Computed values

| Formula | Case | Theory | Remark | Result |
|---|---|---|---|---|
| the reaction cyclo[CCCH(O)CHCH]* → cyclo[CCCCH(O)CH]* + H* on Ru(10-15) | - | RPBE//rev-vdW-DF2 | not checked against measurements | energy of reaction with all species adsorbed separately 0.10 eV |
| α-GaN | Mo interstitial defect (Mo_i), spin-polarized, total moment 3 μB at charge state +3 and 2 μB at charge state +2 | hybrid DFT (HSE06) | - | configuration coordinate displacement ΔQ for the +3/+2 transition 2.32 amu^½ Å; maximum ionic displacement between the +3 and +2 charge states 0.22 Å |
| a single Ru adatom on Co(0001) under 3% of biaxial compression | - | transition-state theory on r²SCAN+rVV10 with RPBE's prefactor | not checked against measurements; only a scale, as the barrier is under 3 kT | Γ_hop per path in the easiest direction at 25 °C 5.4e+11 s⁻¹; Γ_hop per path in the easiest direction at 100 °C 7e+11 s⁻¹; Γ_hop per path in the easiest direction at 250 °C 9.4e+11 s⁻¹; Γ_hop per path in the easiest direction at 400 °C 1.1e+12 s⁻¹ |
| amorphous InGaZnO4 (a-InGaZnO4) | Zn atom (bonded to 4 O at 1.91 to 2.14 Å), non-defective cell, melt-quench realization 1 | DFT (r2SCAN) | such values missed their lab check; a learned potential made the glass | ⁶⁷Zn quadrupolar coupling constant C_Q 25.0 MHz; asymmetry parameter η of the electric field gradient tensor 0.60 |